Pt4S3Se4Te [Pm], +2% biaxial strain in the (001) plane; rev-vdW-DF2; unit cell dimension a 7.488 Å; b lattice parameter 3.754 Å; lattice parameter c 9.371 Å; density 8.323 g/cm3; mean nearest-neighbour distance 2.390 Å; minimum distance from Te to its nearest neighbors 2.602 Å
MoN₄TaW₂ [P3m1, trigonal]; PBEsol; unit cell dimension a 2.846 Å; lattice parameter c 11.53 Å; density 14.38 g/cm3; mean nearest-neighbour distance 2.160 Å; minimum distance from Ta to its nearest neighbors 2.229 Å; longest center-to-vertex distance in the Ta coordination polyhedron 2.258 Å
Co₂GeNd [Pnma, orthorhombic]; PBE; unit cell dimension a 7.366 Å; b lattice parameter 6.366 Å; lattice parameter c 5.729 Å
yttrium monoaluminate [R3̄c, rhombohedral], R3̄c before relaxation; PBEsol; unit cell dimension a 5.265 Å; lattice parameter c 12.61 Å; density 5.394 g/cm3; mean nearest-neighbour distance 1.959 Å; minimum Al–neighbor distance d_min 1.893 Å; vs experiment: YAlO3 (orthorhombic perovskite, Pnma): density = 5.35 g/cm³